First-principles data

## monoclinic BaCaCu2AsP [C2/m]
DFT (PBEsol) results
ΔE_f: -0.8 eV per atom

## monoclinic ordered SnS1.5Se0.5 [Pm]
hybrid DFT (HSE06) results
remark: doubtful: it includes the strain energy of another functional's geometry
ΔE_f: -0.4 eV per atom

## Y3CoAl3Sn2 [P-62m]
hybrid DFT (HSE06) results
ΔE_f: -0.7 eV per atom

## CaCuGeH [P4/nmm]
DFT (r2SCAN) results
ΔE_f: -0.4 eV per atom

## orthorhombic SrCuO2
hybrid DFT (HSE06) results
ΔE_f: -1.6 eV per atom

## tetragonal Ni2AuCu3 [P4/mmm]
DFT (LDA) results
remark: doubtful: it includes the strain energy of another functional's geometry
ΔE_f: 0.1 eV per atom

## BaZnSi [P63/mmc]
DFT (PBEsol) results
ΔE_f: -0.4 eV per atom

## cubic BaSrIn [F-43m]
hybrid DFT (HSE06) results
ΔE_f: -0.3 eV per atom

## cubic W3Ti [Pm-3n]
DFT (r2SCAN) results
ΔE_f: 0.1 eV per atom

## Fr2AgBiBr2Cl4 [I4/mmm]
r2SCAN+D3(BJ)-ATM results
ΔE_f: -1.6 eV per atom

## tetragonal Sc2RuZn2 [I4/mmm]
PET-OMat-S (machine-learned potential) results
ΔE_f: -0.4 eV per atom

## hexagonal MgPtP [P-6m2]
SCAN results
ΔE_f: -0.8 eV per atom

## Ta2Ti4CN2 [C2]
DFT (r2SCAN) results
ΔE_f: -1.1 eV per atom

## tetragonal Sr2PdZnN [P4/mmm]
DFT (PBEsol) results
ΔE_f: -0.4 eV per atom

## tetragonal ordered Ta0.25Nb0.75C [I4/mmm]
hybrid DFT (HSE06) results
ΔE_f: -0.7 eV per atom

## cubic La7Al [Fm-3m]
DFT (PBEsol) results
ΔE_f: -0.1 eV per atom

## NiPt3Si8 [Pm-3m]
hybrid DFT (HSE06) results
ΔE_f: -0.4 eV per atom

## orthorhombic SnPbSeTe [Pmm2]
SevenNet-l3i5 (machine-learned potential) results
ΔE_f: -0.4 eV per atom

## Ag2ZnSnTe4 [I-4]
hybrid DFT (HSE06) results
ΔE_f: -0.3 eV per atom

## monoclinic ordered Ga2Te2.5S0.5 [Cm]
r2SCAN+D3(BJ) results
remark: doubtful: it includes the strain energy of another functional's geometry
ΔE_f: -0.5 eV per atom

## orthorhombic TaVAl [Imma]
MACE-MPA-0 (machine-learned potential) results
ΔE_f: -0.2 eV per atom

## hexagonal Ti2NbAlC2 [P6_3mc]
rev-vdW-DF2 results
ΔE_f: -0.8 eV per atom

## tetragonal CdBe4Te5 [I-4m2]
mBEEF results
remark: doubtful: it includes the strain energy of another functional's geometry
ΔE_f: -0.5 eV per atom

## hexagonal YScCTe [P6_3mc]
DFT (r2SCAN) results
ΔE_f: -1.1 eV per atom

## hexagonal NbRuIr [P6_3/mmc]
MACE-MPA-0 (machine-learned potential) results
ΔE_f: -0.3 eV per atom

## HgAlSCl [P3m1]
DFT (r2SCAN) results
remark: doubtful: it includes the strain energy of another functional's geometry
ΔE_f: -1.1 eV per atom

## tetragonal Ca2MgSnN [P4/mmm]
MACE-MPA-0 (machine-learned potential) results
ΔE_f: -0.7 eV per atom

## rhombohedral LiBiSSe [R3m]
SCAN+rVV10 results
ΔE_f: -0.8 eV per atom

## Ca4As2BrI [R-3m]
AM05 results
remark: doubtful: it includes the strain energy of another functional's geometry
ΔE_f: -1.5 eV per atom

## L12 Fe3Pt [Pm-3m]
MACE-MPA-0 (machine-learned potential) results
ΔE_f: -0.1 eV per atom

## cubic V2Rh [Fd-3m]
DFT (r2SCAN) results
ΔE_f: -0.2 eV per atom

## monoclinic Cs2Ga2BiAsO [Cm]
hybrid DFT (HSE06) results
ΔE_f: -0.8 eV per atom